Relaxed structures from a DFT study of these cases:
- interstitial C in Ni3Si (Pm-3m)
- off-center C on Si's site in Ni3Si (Pm-3m)
- interstitial C next to a vacancy of Ni in Ni3Si (Pm-3m)

They can include metastable forms and reference structures, such as a clean host or a free molecule. Learned potentials proposed many of the starting structures, and made any amorphous part.

A periodic cell (CNi161Si54), relaxed in r2SCAN:
216
Lattice="10.394 0 10.394 0 10.394 10.394 -10.394 0 10.394" pbc="T T T"
Ni 1.664 0.018 1.732
Ni 1.664 1.732 3.447
Ni -1.668 1.732 3.509
Ni 5.192 0.002 5.194
Ni -3.463 1.732 5.196
Ni 0.012 1.732 5.22
Ni -1.732 3.469 5.199
Si -6.927 0 6.929
Si -3.466 0 6.94
Si 0.004 0 6.94
Si 3.467 0 6.93
Ni -5.199 1.732 6.933
Ni -1.736 1.732 6.931
Ni 1.745 1.732 6.937
Ni 5.195 1.732 6.926
Si -3.466 3.464 6.94
Si 0.004 3.465 6.94
Si 3.467 3.464 6.93
Ni -1.73 5.197 6.932
Ni 1.734 5.197 6.932
Ni -5.202 0.002 8.665
Ni -1.733 0.001 8.664
Ni 1.736 0.001 8.664
Ni -6.935 1.732 8.671
Ni -3.468 1.732 8.667
Ni 0.001 1.732 8.662
Ni 3.47 1.732 8.67
Ni 6.931 1.732 8.662
Ni -5.202 3.463 8.665
Ni -1.733 3.463 8.664
Ni 1.736 3.464 8.664
Ni -3.466 5.194 8.664
Ni 0.001 5.195 8.664
Ni -1.73 6.927 8.662
Ni 1.734 6.926 8.661
Si -6.939 0.008 10.402
Si -3.468 0.003 10.397
Si 0 0.002 10.396
Si 3.464 0.001 10.395
Ni -5.208 1.732 10.4
Ni -1.733 1.732 10.395
Ni 1.734 1.732 10.396
Ni 5.215 1.732 10.395
Si -6.939 3.457 10.402
Si -3.468 3.462 10.397
Si 0 3.463 10.396
Si 3.464 3.464 10.395
Ni -5.202 5.194 10.396
Ni -1.733 5.195 10.396
Ni 1.736 5.194 10.395
Si -3.466 6.919 10.395
Si 0.004 6.918 10.394
Si 3.467 6.929 10.394
Ni -1.732 8.66 10.39
Ni -5.208 0.006 12.126
Ni -1.733 0.001 12.126
Ni 1.734 0.002 12.126
Ni 5.215 0.001 12.126
Ni -6.975 1.732 12.126
Ni -3.468 1.732 12.126
Ni 0 1.732 12.126
Ni 3.475 1.732 12.126
Ni 6.949 1.732 12.126
C 8.824 1.732 12.126
Ni -5.208 3.459 12.126
Ni -1.733 3.464 12.126
Ni 1.734 3.463 12.126
Ni 5.215 3.463 12.126
Ni -6.935 5.187 12.126
Ni -3.468 5.191 12.126
Ni 0.001 5.197 12.126
Ni 3.47 5.188 12.126
Ni 6.931 5.196 12.126
Ni -5.199 6.926 12.126
Ni -1.736 6.927 12.126
Ni 1.745 6.922 12.126
Ni 5.195 6.933 12.126
Ni 0.012 8.639 12.126
Ni -3.463 8.662 12.126
Ni -1.668 10.35 12.126
Si -6.939 0.008 13.851
Si -3.468 0.003 13.856
Si 0 0.002 13.857
Si 3.464 0.001 13.858
Ni -5.208 1.732 13.853
Ni -1.733 1.732 13.858
Ni 1.734 1.732 13.857
Ni 5.215 1.732 13.857
Si -10.333 3.52 13.914
Si -6.939 3.457 13.851
Si -3.468 3.462 13.856
Si 0 3.463 13.857
Si 3.464 3.464 13.858
Si 6.884 3.518 13.912
Ni -8.648 5.205 13.86
Ni -5.202 5.194 13.857
Ni -1.733 5.195 13.857
Ni 1.736 5.194 13.858
Ni 5.193 5.206 13.86
Ni 8.663 5.199 13.863
Si -6.927 6.93 13.858
Si -3.466 6.919 13.858
Si 0.004 6.918 13.859
Si 3.467 6.929 13.858
Ni -5.201 8.653 13.86
Ni -1.732 8.66 13.863
Ni 1.746 8.653 13.86
Ni 5.192 8.665 13.857
Si -3.51 10.341 13.912
Si 0.061 10.338 13.914
Ni -1.733 0.001 15.589
Ni 1.736 0.001 15.588
Ni -6.935 1.732 15.581
Ni -3.468 1.732 15.586
Ni 0.001 1.732 15.591
Ni 3.47 1.732 15.583
Ni -8.648 3.466 15.599
Ni -5.202 3.463 15.588
Ni -1.733 3.463 15.589
Ni 1.736 3.464 15.588
Ni 5.193 3.466 15.6
Ni -10.39 5.204 15.598
Ni -6.928 5.199 15.593
Ni -3.466 5.194 15.588
Ni 0.001 5.195 15.589
Ni 3.466 5.198 15.592
Ni 6.929 5.207 15.601
Ni -8.66 6.932 15.592
Ni -5.197 6.927 15.592
Ni -1.73 6.927 15.591
Ni 1.734 6.926 15.592
Ni 5.197 6.932 15.592
Ni -6.928 8.661 15.592
Ni -3.465 8.651 15.601
Ni 0.004 8.654 15.598
Ni 3.466 8.659 15.593
Ni -5.201 10.393 15.6
Ni -1.732 10.39 15.593
Ni 1.746 10.393 15.599
Si -3.466 0 17.313
Si 0.004 0 17.312
Ni -1.736 1.732 17.321
Ni 1.745 1.732 17.316
Si -3.466 3.464 17.313
Si 0.004 3.465 17.312
Si 3.467 3.464 17.323
Ni -5.197 5.198 17.321
Ni -1.73 5.197 17.321
Ni 1.734 5.197 17.32
Ni 5.197 5.198 17.326
Si -10.392 6.929 17.323
Si -6.929 6.929 17.323
Si -3.464 6.929 17.323
Si 0.002 6.929 17.323
Si 3.465 6.929 17.323
Si 6.93 6.929 17.323
Ni -8.66 8.661 17.32
Ni -5.197 8.661 17.326
Ni -1.73 8.662 17.326
Ni 1.734 8.661 17.326
Ni 5.197 8.661 17.321
Ni 0.012 1.732 19.033
Ni -5.201 3.466 19.047
Ni 1.746 3.466 19.047
Ni -3.465 5.207 19.046
Ni 0.004 5.204 19.048
Ni -10.39 8.654 19.048
Ni 6.929 8.651 19.046
Ni -8.648 10.393 19.047
Ni 5.193 10.393 19.047
Ni -1.732 3.469 19.054
Ni -6.928 5.198 19.055
Ni 3.466 5.199 19.053
Ni -5.197 6.932 19.055
Ni -1.73 6.932 19.056
Ni 1.734 6.932 19.055
Ni 5.197 6.927 19.055
Ni -6.928 8.659 19.053
Ni -3.466 8.664 19.058
Ni 0.001 8.664 19.058
Ni 3.466 8.661 19.055
Ni 8.663 10.39 19.054
Ni -1.668 1.732 20.744
Si -3.51 3.518 20.735
Si 0.061 3.52 20.732
Si -10.333 10.338 20.732
Si 6.884 10.341 20.735
Ni 1.664 1.732 20.806
Ni -5.201 5.206 20.787
Ni -1.732 5.199 20.784
Ni 1.746 5.205 20.787
Si -3.466 6.94 20.789
Si 0.004 6.94 20.788
Si 3.467 6.93 20.789
Ni -8.648 8.653 20.787
Ni -5.202 8.665 20.79
Ni -1.733 8.664 20.79
Ni 1.736 8.664 20.789
Ni 5.193 8.653 20.787
Ni 1.664 3.447 22.52
Ni -1.668 3.509 22.52
Ni 0.012 5.22 22.52
Ni -1.736 6.931 22.52
Ni 1.745 6.937 22.52
Ni -6.935 8.671 22.52
Ni -3.468 8.667 22.52
Ni 0.001 8.662 22.52
Ni 3.47 8.67 22.52
Si -3.466 6.94 24.252
Si 0.004 6.94 24.253
Ni -1.733 8.664 24.251
Ni 1.736 8.664 24.252
Ni -1.73 6.932 25.985
Ni -3.466 8.664 25.982
Ni 0.001 8.664 25.983
Ni -1.73 8.662 27.715
